compound & space group & case & observed & theory & remark & result \\
\hline
ScTiZr$_{6}$Cu$_{4}$ & I4mm & +2.4% biaxial strain in the (001) plane & - & r2SCAN & - & volume 19.1 Å³ per atom \\
GeSiC$_{2}$ & P$\bar{6}$m2 & - & - & rev-vdW-DF2 & - & volume 15.1 Å³ per atom \\
LuWO4 & P2/c & +2.4% biaxial strain in the (010) plane, other dimensions held & - & r2SCAN & - & calculated band gap 0.00 eV \\
Pd2Au2Al & I4/mmm & - & - & r2SCAN & - & lattice constant a 2.930 Å; lattice constant c 18.18 Å; density 13.49 g/cm³; mean distance to the nearest neighbour 2.694 Å \\
MgSc$_{3}$O & Pmmm & - & - & r2SCAN+D3(BJ) & - & formation energy -1.33 eV per atom \\
MgSnSb2 & I-42d & - & - & LDA & - & calculated smallest direct gap 0.395 eV \\
TaAu$_{2}$ & P6$_{3}$/mmc & - & - & PBEsol & - & elastic constant C33 336.9 GPa; elastic constant C44 33.94 GPa; Poisson's ratio (Hill average) 0.390; longitudinal speed of sound in a polycrystal 3.863 km/s; transverse speed of sound in a polycrystal 1.641 km/s; elastic Debye temperature 213.8 K \\
InGaSe$_{2}$ & I4/mcm & on the lattice of InGaTe2 & - & PBEsol & without LO-TO splitting & highest zone-center phonon 248 cm⁻¹ \\
CoNi$_{3}$Mn$_{2}$ & P3m1 & - & - & PBEsol & - & magnetic moment 0.53 μB per atom \\
Hg$_{6}$S$_{2}$TeSe$_{3}$ & P1 & - & - & PET-MAD-S 1.6 (machine-learned potential) & - & bulk modulus 47 GPa \\
Hf$_{3}$C$_{2}$O & P$\bar{3}$m1 & - & - & PBEsol & - & volume 12.1 Å³ per atom \\
Zn$_{3}$Zr$_{2}$TiN$_{6}$ & P31m & - & - & r2SCAN & - & static dielectric constant 55.9 \\
ZrVAl$_{2}$ & I4/mmm & - & - & HSE06 & - & volume 16.6 Å³ per atom \\
CaSb$_{2}$S$_{3}$O & Cm & on the lattice of CaIn2S3O & - & HSE06 & - & calculated smallest direct gap 1.630 eV \\
K$_{2}$HfCl$_{2}$I$_{4}$ & C2/m & - & - & rev-vdW-DF2 & without LO-TO splitting & highest zone-center phonon 294 cm⁻¹ \\
Ru$_{4}$Al$_{9}$In$_{3}$ & P2/m & - & - & r2SCAN & - & highest zone-centre vibration of the computed cell 408.0 cm⁻¹ \\
Bi$_{2}$Pd & Fm$\bar{3}$m & - & - & PET-OMAD-S (machine-learned potential) & - & formation energy -0.27 eV per atom \\
MgAs$_{2}$ & I4$_{1}$22 & - & - & SCAN & - & electron effective mass 0.16 electron masses \\
MgSnO2 & I4mm & +1% biaxial strain in the (100) plane & - & r2SCAN+D3(BJ) & - & volume 16.8 Å³ per atom \\
CdPtSn$_{2}$O$_{6}$ & Cmmm & +0.75% uniaxial strain along [001] & - & MACE-MPA-0 (machine-learned potential) & without LO-TO splitting & highest zone-center phonon 627 cm⁻¹ \\
Co$_{2}$B & I4/mcm & - & saturation moment per atom = 0.507 μB (Al2Cu type, bulk magnetic measurements) & LDA+SOC & - & magnetic moment 0.55 μB per atom \\
I$_{3}$BrCl$_{4}$ & Pm & - & - & MVS & doubtful & electron effective mass 2.93 electron masses \\
V$_{2}$C & P$\bar{3}$1m & - & - & HSE06 & - & lowest optical phonon at the zone centre (negative if imaginary) 203.2 cm⁻¹ \\
Y2AsSe & Pmmn & - & - & r2SCAN & without LO-TO splitting & highest zone-center phonon 219 cm⁻¹ \\